## MnRhCoAl (P-43m)
TM results
remark: doubtful: it includes the strain energy of another functional's geometry
total energy with respect to the F-43m-ordered phase: 45.06 meV/atom

## MnIrCoAl (P4222)
hybrid DFT (HSE06) results
remark: doubtful: it includes the strain energy of another functional's geometry
total energy with respect to the F-43m-ordered phase: -0.288 meV/atom

## TaRuCoGa (P-42m)
SOGGA results
remark: doubtful: it includes the strain energy of another functional's geometry
total energy with respect to the F-43m-ordered phase: -22.65 meV/atom

## BeZrIrAl (P42/mmc)
DFT (LDA) results
remark: doubtful: it includes the strain energy of another functional's geometry
total energy with respect to the F-43m-ordered phase: 133.7 meV/atom

## NaBaCdSb (P42/mmc)
DFT (r2SCAN) results
total energy with respect to the F-43m-ordered phase: 106.4 meV/atom

## CaLaLiIn (P4/nmm)
PET-MAD-S 1.6 (machine-learned potential) results
total energy with respect to the F-43m-ordered phase: 12.83 meV/atom

## AgSnBi (P-43m)
DFT-PBEsol results
remark: doubtful
total energy with respect to the F-43m-ordered phase: -2.986 meV/atom

## BaSrZrTaO6 (P4/nmm)
HISS+SOC results
remark: doubtful: it includes the strain energy of another functional's geometry
total energy with respect to the F-43m-ordered phase: -4.080 meV/atom